Within r2SCAN+rVV10, the reaction MoOCl4 → MoOCl3* + Cl* on TiN(100) (clean surface) (1.16 nm² cell) (remark: other bonds change too) is found to have a d_TS(Mo–Cl) of the bond cleaved in the reaction of 3.35 Å, a lower bound on ν_imag of the transition state of 50 cm⁻¹ and a zero-point energy correction to the transition-state energy relative to the separated reactants of 0.02 eV.
The reaction MoCl4* → MoCl3* + Cl* (further dissociation; following MoCl5 → MoCl4* + Cl*; the grafted Mo is bonded to four W of the surface) on W(110) clean surface (1.13 nm² cell) was studied in r2SCAN+rVV10, where its d(Mo–Cl) at the TS (bond cleaved) equals 2.90 Å and its lower bound on the magnitude of the imaginary frequency at the transition state equals 67 cm⁻¹.
Within r2SCAN+rVV10, the reaction MoO2Cl2 → MoO2Cl* + Cl* (dissociative adsorption) on bare Cu(100) (1.01 nm² cell) is found to have a d(Mo–Cl) at the TS (bond cleaved) of 2.92 Å and a lower bound on the magnitude of the imaginary frequency at the transition state of 60 cm⁻¹.
Within r2SCAN+rVV10, the reaction MoO2Cl2 → MoO2Cl* + Cl* on TiC(100) (clean surface) (1.21 nm² cell) (remark: the saddle may be that of another motion) is found to have a d_TS(Mo–Cl) of the bond cleaved in the reaction of 4.01 Å, a lower bound on ν_imag of the transition state of 65 cm⁻¹ and a zero-point energy correction to the transition-state energy relative to the separated reactants of 0.03 eV.
Within r2SCAN+rVV10, the reaction MoO2Cl2 → MoO2Cl* + Cl* (dissociative adsorption) on (0001) face of ruthenium with 0.25 monolayer of atomic oxygen in a (2×2) superstructure on threefold hcp sites (1.01 nm² cell) is found to have a d(Mo–Cl) at the TS (bond cleaved) of 3.15 Å and a lower bound on the magnitude of the imaginary frequency at the transition state of 79 cm⁻¹.
The reaction MoCl5 → MoCl4* + Cl* on clean Rh(111) surface (0.99 nm² cell) was studied in r2SCAN+rVV10 (remark: r2SCAN+rVV10's magnetism here may be an artefact), where its d_TS(Mo–Cl) of the bond cleaved in the reaction equals 3.23 Å, its lower bound on ν_imag of the transition state equals 99 cm⁻¹ and its zero-point energy correction to the transition-state energy relative to the separated reactants equals 0.00 eV.